DFT results

Calculations on a two-dimensional crystal of CrSBr (in-plane uniaxial ε = -1.2%, ⊥ shortest lattice translation) with DFT (r2SCAN) yield a unit cell dimension a of 3.539 Å, a unit-cell edge length b of 4.695 Å, a mean nearest-neighbor separation of 2.430 Å, an out-of-plane distance between the outermost atoms of 5.626 Å, a shortest Cr nearest-neighbour distance of 2.390 Å and a longest Cr–neighbour distance in the first coordination sphere of 2.512 Å. With DFT (r2SCAN), we obtain for intermetallic Fe$_2$Co$_2$Pt (space group No. 160) a volume of 12 A^3/atom. Calculations on GeSc2Te4 (space group Cmme) with TPSS (remark: doubtful: it includes the strain energy of another functional's geometry) yield an energy relative to the ordered I-4m2 structure of 8.477 meV/atom. With HSE06@PBE, we obtain for ordered Ge$_{0.5}$Si$_{0.5}$O$_2$ (space group No. 20) (applied [010]–[100] shear of +1.2%) a calculated smallest valence-to-conduction band gap at the same k-point of 5.942 eV. Calculations on In2GaAlSb4 (space group Fmm2) (-1.5% biaxial strain in the (001) plane) with DFT-PBE yield a strain energy per atom of 2.807 meV/atom and a mean biaxial stress (tension positive) of -0.951 GPa. Calculations on Sc5AlN6 (space group P31m) with DFT-PBEsol (remark: without LO-TO splitting) yield a highest optical phonon frequency at Γ of 662 cm⁻¹. With vdW-DF-cx, we obtain for the tin magnesium sulfide SnMgS$_2$ (space group No. 99) a m$_h$* (harmonic average over directions) of 0.269 m_e. With DFT-PBEsol, we obtain for ordered MgSe$_{0.5}$Te$_{0.5}$ (space group No. 160) a bulk modulus K of 41 GPa. Calculations on Zr2SeTe3 (space group Pm) (on the lattice of Mo2SeTe3) with SCAN yield a near-Fermi-level density of states (DOS, window half-width ≈ 0.4 eV) of 0.417 states/eV per atom. With DFT-PBE, we obtain for Ga2Al3As4Bi (space group R3m) a crystal density of 4.770 g cm⁻³, a mean nearest-neighbor separation of 2.511 Å, a unit cell dimension a of 4.149 Å, a unit-cell parameter c of 51.08 Å and an average distance from the Bi site to its 4 nearest neighbors of 2.690 Å. Calculations on intermetallic LiPt$_2$Sn (space group No. 194) (+0.75% isotropic strain within the (0001) plane) with SCAN (remark: doubtful) yield a near-Fermi-level density of states (DOS, window half-width ≈ 0.2 eV) of 0.383 states/eV per atom. Calculations on θ-TaN (space group No. 187) with DFT-PBE yield a near-Fermi-level density of states (DOS, window half-width ≈ 0.2 eV) of 0.034 states/eV per atom, a G$_{VRH}$ of 241.2 GPa, a Hill Young's modulus E$_H$ of 585.3 GPa, a C11 of 636.7 GPa, a C12 of 202.4 GPa and a C13 of 144.6 GPa. Experimentally, TaN (hcp) has a Young's modulus of 575.6 GPa. Calculations on PbClBr (space group No. 129) with DFT-PBE yield a min. optical phonon freq. at Γ (imag. as negative) of 13.96 cm⁻¹, a mean electronic dielectric constant ε$_∞$ of 5.022 and a long-wavelength refractive index n$_∞$ averaged over polarisation directions of 2.241. With DFT-PBEsol, we obtain for intermetallic RuCoNi$_2$Al$_5$ (space group No. 25) (pressure: 4 GPa) (remark: doubtful) a largest local spin magnetic moment μ$_{spin}$ of 0.884 Bohr magnetons. Calculations on TiGe$_2$O$_6$ (space group No. 5) (+2.25% isotropic strain within the (001) plane) with DFT-PBE yield a strain energy per atom of 1.538 meV/atom and a mean biaxial stress (tension positive) of 1.014 GPa. With DFT-PBE, we obtain for Cd3S2Se (space group P3m1) (+0.75% biaxial strain in the (0001) plane) a calculated smallest valence-to-conduction band gap at the same k-point of 0.666 eV. Calculations on the zinc tin oxide ZnSnO$_3$ (space group No. 12) (+1.6% isotropic strain within the (100) plane) with PET-OMat-S (machine-learned potential) yield a strain energy per atom of 3.410 meV/atom and a mean biaxial stress (tension positive) of 2.657 GPa. Calculations on the calcium zinc oxide Ca$_5$ZnO$_6$ (space group No. 187) with r2SCAN+D4 yield a m$_h$* (harmonic average over directions) of 3.540 m_e. With DFT (r2SCAN), we obtain for the indium lead silicide InPbSi (space group No. 194) (pressure: 1.5 GPa) a near-Fermi-level density of states (DOS, window half-width ≈ 0.2 eV) of 0.406 states/eV per atom. With AM05, we obtain for the barium lanthanum tantalum oxide Ba$_3$LaTa$_3$O$_{12}$ (space group No. 160) a heat of formation of -3.2 eV atom⁻¹. Calculations on WFeB8 (space group C2/m) with DFT-PBE yield a crystal density of 6.754 g cm⁻³, a mean nearest-neighbor separation of 1.812 Å, a unit cell dimension a of 7.387 Å, a unit-cell edge length b of 3.012 Å, a unit-cell parameter c of 7.288 Å and a cell angle beta (conventional cell) of 98.48 deg. Calculations on Si2CGe (space group Cm) with DFT (LDA) yield a near-Fermi-level density of states (DOS, window half-width ≈ 0.2 eV) of 0.394 states/eV per atom. Calculations on SrFe$_2$P$_4$O$_{14}$ (space group No. 2) with DFT-PBEsol (remark: not the ground state; doubtful) yield a m$_h$* (harmonic average over directions) of 1.560 m_e. With DFT (r2SCAN), we obtain for ordered Ge$_{0.75}$Si$_{0.25}$O$_2$ (space group No. 12) a heat of formation of -2.1 eV atom⁻¹.